DFT results

hcp-Ru STGB (11$\bar{2}$1)[1$\bar{1}$00] with B solute, one solute atom per 0.84 nm² / r²SCAN (remark: this method missed its lab check) / minimum segregation energy over all sites, relative to an interstitial site in bulk Ru (negative if bound) -0.35 eV